With r²SCAN, we obtain for BaSc4S6 in Cmcm, no. 63 a Sc–S nearest-neighbor distance of 2.51 Å and a Ba–S nearest-neighbor distance of 3.05 Å. Calculations on scheelite-type UGeO4 with r²SCAN+U yield a Ge–O nearest-neighbor distance of 1.77 Å and a U–O nearest-neighbor distance of 2.32 Å. Calculations on K2FeNpO6 in Fm-3m, no. 225 with r²SCAN+U yield a Np–O nearest-neighbor distance of 2.02 Å, a Fe–O nearest-neighbor distance of 2.03 Å and a K–O nearest-neighbor distance of 2.86 Å. Calculations on Na4Ca2GeAs4 in Cc, no. 9 with r²SCAN+rVV10 yield a Ge–As nearest-neighbor distance of 2.42 Å, a Na–As nearest-neighbor distance of 2.84 Å and a Ca–As nearest-neighbor distance of 2.98 Å. Calculations on TaMn2Fe5 in I4/mmm, no. 139 with r²SCAN yield a dNN(Fe–Fe) of 2.51 Å, a dNN(Mn–Mn) of 2.51 Å and a Ta–Fe nearest-neighbor distance of 2.51 Å. Calculations on AcCuIrO5 in P-1, no. 2 with r²SCAN+U yield a Cu–O nearest-neighbor distance of 1.86 Å, an Ir–O nearest-neighbor distance of 1.91 Å and an Ac–O nearest-neighbor distance of 2.54 Å. Calculations on YNb2N4 in Cmcm, no. 63 with r²SCAN yield a Nb–N nearest-neighbor distance of 2.02 Å and an Y–N nearest-neighbor distance of 2.35 Å. Calculations on Be3Mn4Ge3O12Se in P-43n, no. 218 with r²SCAN+U yield a Be–O nearest-neighbor distance of 1.64 Å, a Ge–O nearest-neighbor distance of 1.75 Å, a Mn–O nearest-neighbor distance of 2.06 Å and a Mn–Se nearest-neighbor distance of 2.56 Å. With r²SCAN, we obtain for NaLa2RhO6 in P21/c, no. 14 a Rh–O nearest-neighbor distance of 1.92 Å, a Na–O nearest-neighbor distance of 2.23 Å and a La–O nearest-neighbor distance of 2.38 Å. Calculations on ZrZnIn in P63/mmc, no. 194 with r²SCAN yield a Zn–In nearest-neighbor distance of 2.62 Å and a Zr–Zn nearest-neighbor distance of 3.09 Å. With r²SCAN, we obtain for Zr2MoB2 in P4/mbm a dNN(B–B) of 1.81 Å, a Zr–B nearest-neighbor distance of 2.55 Å and a Mo–B nearest-neighbor distance of 2.61 Å. Calculations on Zr2AuB2 in Cmmm, no. 65 with r²SCAN yield a dNN(B–B) of 1.72 Å, a Zr–B nearest-neighbor distance of 2.46 Å and an Au–B nearest-neighbor distance of 2.99 Å. With r²SCAN, we obtain for La2Ge3 in Immm, no. 71 a dNN(Ge–Ge) of 2.57 Å and a La–Ge nearest-neighbor distance of 3.15 Å. With r²SCAN+rVV10, we obtain for Pb2U3Se8 in C2/m, no. 12 a U–Se nearest-neighbor distance of 2.76 Å and a Pb–Se nearest-neighbor distance of 3.03 Å. Calculations on Ba4In2N in I41/amd, no. 141 with r²SCAN yield a Ba–N nearest-neighbor distance of 2.61 Å and a dNN(In–In) of 3.50 Å. With r²SCAN, we obtain for Lu2FeB6 in Pbam, no. 55 a dNN(B–B) of 1.68 Å, a Fe–B nearest-neighbor distance of 2.24 Å and a Lu–B nearest-neighbor distance of 2.49 Å. With r²SCAN+rVV10, we obtain for Y2GeBr2 in P-3m1, no. 164 an Y–Ge nearest-neighbor distance of 2.86 Å and an Y–Br nearest-neighbor distance of 2.95 Å. With r²SCAN, we obtain for Ca3Al2Ge2 in C2/m, no. 12 an Al–Ge nearest-neighbor distance of 2.50 Å, a Ca–Ge nearest-neighbor distance of 3.05 Å and a Ca–Al nearest-neighbor distance of 3.16 Å. Calculations on W2Ru5Ir in I4/mmm with r²SCAN yield a Ru–Ir nearest-neighbor distance of 2.71 Å, a dNN(Ru–Ru) of 2.71 Å and a W–Ru nearest-neighbor distance of 2.71 Å. Calculations on InGaAlSb3 in Imm2, no. 44 with r²SCAN+rVV10 yield a Ga–Sb nearest-neighbor distance of 2.66 Å, an Al–Sb nearest-neighbor distance of 2.67 Å and an In–Sb nearest-neighbor distance of 2.79 Å. Calculations on NiIrCuGe in F-43m, no. 216 with r²SCAN yield an Ir–Cu nearest-neighbor distance of 2.53 Å, a Ni–Cu nearest-neighbor distance of 2.53 Å and a Ni–Ge nearest-neighbor distance of 2.53 Å. With r²SCAN, we obtain for TaCoAl2 in P4/mmm, no. 123 a Co–Al nearest-neighbor distance of 2.44 Å and a dNN(Ta–Ta) of 2.86 Å. Calculations on Sc5Ga2As2 in Cmce, no. 64 with r²SCAN yield a dNN(Ga–Ga) of 2.57 Å and a Sc–As nearest-neighbor distance of 2.80 Å. With r²SCAN, we obtain for NaSb3O4Cl2 in Amm2, no. 38 a Sb–O nearest-neighbor distance of 2.13 Å, a Na–O nearest-neighbor distance of 2.46 Å and a Na–Cl nearest-neighbor distance of 3.01 Å.